Q: What does PBEsol give for the hafnium sulfide Hf2S (P63/mmc, No. 194) (-1.6% biaxial strain in the (0001) plane)?
A: The density of states within about 0.2 eV of the Fermi level is 0.448 states/eV per atom, the energy relative to the unstrained cell is 7.643 meV/atom and the mean in-plane stress, positive in tension is -3.943 GPa.

Q: What does PBE give for the strontium titanium niobium oxide Sr2TiNbO6 (P4/mmm, No. 123)?
A: The density of states within about 0.2 eV of the Fermi level is 0.210 states/eV per atom, the shear modulus (Hill average) is 98.72 GPa, the Young's modulus (Hill average) is 248.3 GPa, the elastic constant C11 is 337.1 GPa, the elastic constant C12 is 90.18 GPa and the elastic constant C13 is 88.70 GPa.

Q: What does LAK give for PtCu (Pm-3m) (at 12 GPa)?
A: The density of states within about 0.2 eV of the Fermi level is 0.926 states/eV per atom and the mean Fermi velocity is 3.414 10⁵ m/s.

Task: estimate the r²SCAN+rVV10 result for GeGa2Te4 (R-3m).
Answer: density of states within about 0.2 eV of the Fermi level 0.340 states/eV per atom

Q: What does PBEsol give for the hafnium tantalum niobium nitride HfTaNb2N4 (P3m1, No. 156)?
A: The density of states within about 0.2 eV of the Fermi level is 0.267 states/eV per atom.

Q: What does r²SCAN+rVV10 give for the manganese platinum nickel nitride Mn6PtNiN2 (P4/mmm, No. 123) (+2.4% biaxial strain in the (001) plane)?
A: The density of states within about 0.2 eV of the Fermi level is 1.255 states/eV per atom, the energy relative to the unstrained cell is 23.67 meV/atom and the mean in-plane stress, positive in tension is 15.04 GPa.

Q: What does WC give for GaBNSb (P3m1, No. 156)?
A: The density of states within about 0.2 eV of the Fermi level is 0.139 states/eV per atom.

Q: What does LDA give for Bi2MnFeO6 (R3) (+3% biaxial strain in the (0001) plane, other dimensions held)?
A: The density of states within about 0.2 eV of the Fermi level is 0.481 states/eV per atom, the spin polarisation near the Fermi level is -92.08 % and the largest spin moment on one atom is 3.520 μB.

Q: What does revTPSS give for the zirconium molybdenum nitride ZrMo3N4 (P-3m1, No. 164) (at 12 GPa)?
A: The density of states within about 0.2 eV of the Fermi level is 0.364 states/eV per atom.

Q: What does PBEsol give for delta-TiCu (P4/mmm) (+1.2% uniaxial strain along [100])?
A: The density of states within about 0.2 eV of the Fermi level is 1.206 states/eV per atom, the mean Fermi velocity is 3.881 10⁵ m/s, the energy relative to the unstrained cell is -0.583 meV/atom and the uniaxial stress, positive in tension is -0.404 GPa.

Q: What does LDA (VWN) give for the zirconium telluride ZrTe2 (P-3m1, No. 164)?
A: The density of states within about 0.2 eV of the Fermi level is 0.343 states/eV per atom and the mean Fermi velocity is 5.347 10⁵ m/s.

Task: estimate the MS2 result for TaTi2CoSi4 (Pmmm).
Answer: density of states within about 0.2 eV of the Fermi level 0.756 states/eV per atom

Q: What does LDA give for CuFeSeTe (Pmm2)?
A: The density of states within about 0.2 eV of the Fermi level is 0.830 states/eV per atom, the mean Fermi velocity is 2.570 10⁵ m/s, the spin polarisation near the Fermi level is -20.71 % and the largest spin moment on one atom is 2.398 μB.

Q: What does PBEsol give for intermetallic PdPt3 (Pm-3m, No. 221)?
A: The density of states within about 0.2 eV of the Fermi level is 1.732 states/eV per atom, the mean Fermi velocity is 3.244 10⁵ m/s, the shear modulus (Hill average) is 72.32 GPa, the Young's modulus (Hill average) is 199.2 GPa, the elastic constant C11 is 337.4 GPa and the elastic constant C12 is 236.7 GPa.

Task: estimate the rev-vdW-DF2 result for Fe2PCl (P4mm, No. 99) (+2% uniaxial strain along [110]).
Answer: density of states within about 0.2 eV of the Fermi level 0.716 states/eV per atom, mean Fermi velocity 2.237 10⁵ m/s, spin polarisation near the Fermi level -24.53 %, largest spin moment on one atom 2.093 μB, energy relative to the unstrained cell 3.111 meV/atom and uniaxial stress, positive in tension 3.018 GPa

Task: estimate the PBEsol result for beta-brass (ZnCu) (Pm-3m, No. 221).
Answer: density of states within about 0.2 eV of the Fermi level 0.244 states/eV per atom and mean Fermi velocity 12.93 10⁵ m/s